At the ωB97X-D3(BJ) level, gaseous Ir(NMe2)⁺ (doublet, cation of: (dimethylamido)iridium) (remark: a ground state's spin is unsure) shows a net atomic charge of iridium in the Hirshfeld scheme of 0.51 e, a partial charge of the N(CH₃)₂ ligand by Hirshfeld partitioning of 0.49 e, a Hirshfeld atomic spin population of iridium of 1.04 and a Hirshfeld α − β electron population of the N(CH₃)₂ fragment of -0.05. According to ωB97X-D3(BJ), gaseous Ir(Me-amd)(CO)2⁻ (doublet, anion of: dicarbonyl(N,N'-dimethylacetamidinato)iridium) has a net atomic charge of iridium in the Hirshfeld scheme of -0.05 e, a Hirshfeld charge on the N,N'-dimethylacetamidinato ligand of -0.37 e, a Hirshfeld group charge per coordinated carbonyl of -0.29 e, a Hirshfeld atomic spin population of iridium of 0.33, a Hirshfeld spin population on the N,N'-dimethylacetamidinato ligand of 0.15 and a net spin population on each carbon monoxide ligand by Hirshfeld partitioning of 0.26. According to ωB97X-D3(BJ), gaseous IrI3⁺ (quartet, cation of: iridium triiodide) (remark: a ground state's spin is unsure) has a net atomic charge of iridium in the Hirshfeld scheme of 0.17 e, a Hirshfeld q_min(I) of 0.25 e, a most positive stockholder (Hirshfeld) charge of any I atom of 0.33 e, a Hirshfeld atomic spin population of iridium of 1.50, a least positive Hirshfeld spin population of any iodine atom of 0.49 and a highest Hirshfeld spin population among the iodine atoms of 0.51. According to ωB97X-D3(BJ), gaseous Ir(allyl)(CO)2 (name: (allyl)dicarbonyliridium) has a net atomic charge of iridium in the Hirshfeld scheme of 0.00 e, a Hirshfeld charge on the C3H5 (allyl) ligand of 0.02 e and a Hirshfeld group charge per coordinated carbonyl of -0.01 e. According to ωB97X-D3(BJ), gaseous Ir(hfac)(C2H4)2 (name: bis(ethylene)(hexafluoroacetylacetonato)iridium) has a net atomic charge of iridium in the Hirshfeld scheme of 0.22 e, a Hirshfeld charge on the hexafluoroacetylacetonato ligand of -0.20 e and a Hirshfeld charge on each ethylene ligand of -0.01 e. At the ωB97X-D3(BJ) level, gaseous Ir(CO)(PH3)⁺ (singlet, cation of: carbonyl(phosphine)iridium) shows a net atomic charge of iridium in the Hirshfeld scheme of 0.34 e, a Hirshfeld fragment charge of CO of 0.13 e and a Hirshfeld charge on PH3 of 0.52 e. At the ωB97X-D3(BJ) level, gaseous IrClBr⁺ (quintet, cation of: bromochloroiridium) (remark: a ground state's spin is unsure) shows a net atomic charge of iridium in the Hirshfeld scheme of 0.72 e, a net atomic charge of chlorine in the Hirshfeld scheme of 0.08 e, a net atomic charge of bromine in the Hirshfeld scheme of 0.20 e, a Hirshfeld atomic spin population of iridium of 2.93, a Hirshfeld atomic spin population of chlorine of 0.48 and a Hirshfeld atomic spin population of bromine of 0.59. According to ωB97X-D3(BJ), gaseous Ir(CO)4⁻ (singlet, anion of: tetracarbonyliridium) has a net atomic charge of iridium in the Hirshfeld scheme of -0.15 e and a Hirshfeld group charge per coordinated carbonyl of -0.21 e. According to ωB97X-D3(BJ), gaseous IrH(PF3)3⁺ (doublet, cation of: hydridotris(trifluorophosphine)iridium) has a net atomic charge of iridium in the Hirshfeld scheme of 0.10 e, a net atomic charge of hydrogen in the Hirshfeld scheme of -0.03 e, a least positive Hirshfeld charge on one trifluorophosphine ligand of 0.27 e, a most positive Hirshfeld charge on one trifluorophosphine ligand of 0.33 e, a Hirshfeld atomic spin population of iridium of 0.96 and a Hirshfeld atomic spin population of hydrogen of 0.00. According to ωB97X-D3(BJ), gaseous Ir(hfac)(C2H4)2⁺ (doublet, cation of: bis(ethylene)(hexafluoroacetylacetonato)iridium) has a net atomic charge of iridium in the Hirshfeld scheme of 0.50 e, a Hirshfeld charge on the hexafluoroacetylacetonato ligand of 0.02 e, a Hirshfeld charge on each ethylene ligand of 0.24 e, a Hirshfeld atomic spin population of iridium of 0.93, a Hirshfeld spin population on the hexafluoroacetylacetonato ligand of 0.04 and a Hirshfeld spin population on each ethylene ligand of 0.02. According to ωB97X-D3(BJ), gaseous Ir(NH3)⁻ (triplet, in loosely held pieces, anion of: ammineiridium) has a net atomic charge of iridium in the Hirshfeld scheme of -0.87 e and a Hirshfeld atomic spin population of iridium of 2.00. At the ωB97X-D3(BJ) level, gaseous IrH2F (name: fluorodihydridoiridium) shows a net atomic charge of iridium in the Hirshfeld scheme of 0.26 e, a Hirshfeld charge q(H) per atom of -0.01 e and a net atomic charge of fluorine in the Hirshfeld scheme of -0.24 e. According to ωB97X-D3(BJ), gaseous IrCp(NCMe)⁺ (doublet, cation of: (acetonitrile)(cyclopentadienyl)iridium) has a net atomic charge of iridium in the Hirshfeld scheme of 0.31 e, a q_Hirshfeld(Cp) of 0.37 e, a Hirshfeld charge on the acetonitrile ligand of 0.32 e, a Hirshfeld atomic spin population of iridium of 0.66, a Hirshfeld spin population on the Cp ligand of 0.25 and a Hirshfeld spin population on the acetonitrile ligand of 0.09. According to ωB97X-D3(BJ), gaseous IrCp(CO)(PF3)⁻ (doublet, anion of: carbonyl(cyclopentadienyl)(trifluorophosphine)iridium) has a net atomic charge of iridium in the Hirshfeld scheme of -0.07 e, a q_Hirshfeld(Cp) of -0.44 e, a Hirshfeld fragment charge of CO of -0.25 e, a Hirshfeld charge of the trifluorophosphine ligand of -0.24 e, a Hirshfeld atomic spin population of iridium of 0.41 and a Hirshfeld spin population on the Cp ligand of 0.25. At the ωB97X-D3(BJ) level, gaseous IrF(CO)3⁺ (doublet, cation of: tricarbonylfluoroiridium) shows a net atomic charge of iridium in the Hirshfeld scheme of 0.47 e, a net atomic charge of fluorine in the Hirshfeld scheme of -0.24 e, a lowest Hirshfeld charge on any carbonyl ligand of 0.20 e, a most positive Hirshfeld charge on a single CO ligand of 0.29 e, a Hirshfeld atomic spin population of iridium of 0.93 and a Hirshfeld atomic spin population of fluorine of 0.05. According to ωB97X-D3(BJ), gaseous IrO2H2⁻ (triplet, anion of: dihydridodioxoiridium) (remark: a ground state's spin is unsure) has a net atomic charge of iridium in the Hirshfeld scheme of 0.09 e, a Hirshfeld charge q(O) per atom of -0.48 e, a Hirshfeld charge q(H) per atom of -0.07 e, a Hirshfeld atomic spin population of iridium of 0.90, a spin population (Hirshfeld) of each oxygen atom of 0.53 and a spin population (Hirshfeld) of each hydrogen atom of 0.02. At the ωB97X-D3(BJ) level, gaseous Ir(OH) (name: hydroxoiridium) shows a net atomic charge of iridium in the Hirshfeld scheme of 0.12 e, a q_Hirshfeld(OH) of -0.12 e, a Hirshfeld atomic spin population of iridium of 1.84 and an integrated spin density on the OH ligand (Hirshfeld partitioning) of 0.16. At the ωB97X-D3(BJ) level, gaseous Ir(dmae)2⁺ (singlet, cation of: bis(2-dimethylaminoethoxo)iridium) shows a net atomic charge of iridium in the Hirshfeld scheme of 0.33 e and a Hirshfeld charge on each 2-dimethylaminoethoxo ligand of 0.33 e. At the ωB97X-D3(BJ) level, gaseous Ir(C2H4)2 (name: bis(ethylene)iridium) shows a net atomic charge of iridium in the Hirshfeld scheme of 0.08 e, a Hirshfeld charge on each ethylene ligand of -0.04 e, a Hirshfeld atomic spin population of iridium of 1.01 and a Hirshfeld spin population on each ethylene ligand of -0.01. At the ωB97X-D3(BJ) level, gaseous IrCl3(NH2) (name: amidotrichloroiridium) shows a net atomic charge of iridium in the Hirshfeld scheme of 0.36 e, a Hirshfeld q_min(Cl) of -0.18 e, a most positive stockholder (Hirshfeld) charge of any Cl atom of -0.12 e, a Hirshfeld partial charge on the amido ligand of 0.12 e, a Hirshfeld atomic spin population of iridium of 0.69 and a least positive Hirshfeld spin population of any chlorine atom of 0.07. At the ωB97X-D3(BJ) level, gaseous IrMeF3⁻ (triplet, anion of: trifluoro(methyl)iridium) shows a net atomic charge of iridium in the Hirshfeld scheme of 0.25 e, a Hirshfeld charge on the CH₃ ligand of -0.26 e, a Hirshfeld q_min(F) of -0.43 e, a most positive stockholder (Hirshfeld) charge of any F atom of -0.28 e, a Hirshfeld atomic spin population of iridium of 1.63 and a methyl Hirshfeld spin population of 0.01. According to ωB97X-D3(BJ), gaseous IrHF3 (name: trifluorohydridoiridium) has a net atomic charge of iridium in the Hirshfeld scheme of 0.59 e, a net atomic charge of hydrogen in the Hirshfeld scheme of 0.05 e, a Hirshfeld q_min(F) of -0.23 e, a most positive stockholder (Hirshfeld) charge of any F atom of -0.21 e, a Hirshfeld atomic spin population of iridium of 0.75 and a Hirshfeld atomic spin population of hydrogen of 0.00. At the ωB97X-D3(BJ) level, gaseous Ir(C2H4)2⁻ (singlet, anion of: bis(ethylene)iridium) shows a net atomic charge of iridium in the Hirshfeld scheme of -0.14 e and a Hirshfeld charge on each ethylene ligand of -0.43 e. At the ωB97X-D3(BJ) level, gaseous IrCl3(OH)⁺ (singlet, cation of: trichloro(hydroxo)iridium) shows a net atomic charge of iridium in the Hirshfeld scheme of 0.61 e, a Hirshfeld q_min(Cl) of 0.04 e, a most positive stockholder (Hirshfeld) charge of any Cl atom of 0.13 e and a q_Hirshfeld(OH) of 0.09 e. According to ωB97X-D3(BJ), gaseous IrF3(OH) (name: trifluoro(hydroxo)iridium) has a net atomic charge of iridium in the Hirshfeld scheme of 0.64 e, a Hirshfeld q_min(F) of -0.20 e, a most positive stockholder (Hirshfeld) charge of any F atom of -0.17 e, a q_Hirshfeld(OH) of -0.05 e, a Hirshfeld atomic spin population of iridium of 2.07 and a least positive Hirshfeld spin population of any fluorine atom of 0.19. At the ωB97X-D3(BJ) level, gaseous Ir(CO)(NO)⁺ (doublet, cation of: carbonyl(nitrosyl)iridium) shows a net atomic charge of iridium in the Hirshfeld scheme of 0.48 e, a Hirshfeld fragment charge of CO of 0.23 e, a Hirshfeld charge on the nitrosyl ligand of 0.29 e, a Hirshfeld atomic spin population of iridium of 1.20, a carbonyl ligand Hirshfeld spin population of 0.03 and a Hirshfeld spin population on the nitrosyl ligand of -0.23. At the ωB97X-D3(BJ) level, gaseous Ir(O2CH)3 (name: tris(formato)iridium) shows a net atomic charge of iridium in the Hirshfeld scheme of 0.39 e and a Hirshfeld charge on each formato ligand of -0.13 e. At the ωB97X-D3(BJ) level, gaseous IrCp(CO)(PH3) (name: carbonyl(cyclopentadienyl)(phosphine)iridium) shows a net atomic charge of iridium in the Hirshfeld scheme of -0.05 e, a q_Hirshfeld(Cp) of -0.01 e, a Hirshfeld fragment charge of CO of -0.11 e and a Hirshfeld charge on PH3 of 0.17 e. At the ωB97X-D3(BJ) level, gaseous IrOF⁺ (doublet, cation of: fluorooxoiridium) shows a net atomic charge of iridium in the Hirshfeld scheme of 0.99 e, a net atomic charge of oxygen in the Hirshfeld scheme of 0.06 e, a net atomic charge of fluorine in the Hirshfeld scheme of -0.04 e, a Hirshfeld atomic spin population of iridium of 0.92, a Hirshfeld atomic spin population of oxygen of 0.07 and a Hirshfeld atomic spin population of fluorine of 0.01. At the ωB97X-D3(BJ) level, gaseous IrCp(N2)⁻ (doublet, anion of: (cyclopentadienyl)(dinitrogen)iridium) shows a net atomic charge of iridium in the Hirshfeld scheme of -0.17 e, a q_Hirshfeld(Cp) of -0.49 e, a Hirshfeld charge on the dinitrogen ligand of -0.33 e, a Hirshfeld atomic spin population of iridium of 0.71, a Hirshfeld spin population on the Cp ligand of 0.15 and a Hirshfeld spin population on the dinitrogen ligand of 0.13. According to ωB97X-D3(BJ), gaseous Ir(PMe3)⁺ (triplet, cation of: (trimethylphosphine)iridium) has a net atomic charge of iridium in the Hirshfeld scheme of 0.38 e, a Hirshfeld charge on the trimethylphosphine ligand of 0.62 e, a Hirshfeld atomic spin population of iridium of 1.95 and a Hirshfeld spin population on the PMe3 ligand of 0.05. At the ωB97X-D3(BJ) level, gaseous Ir(CO)3(NO) (name: tricarbonyl(nitrosyl)iridium) shows a net atomic charge of iridium in the Hirshfeld scheme of 0.05 e, a Hirshfeld group charge per coordinated carbonyl of 0.01 e and a Hirshfeld charge on the nitrosyl ligand of -0.07 e.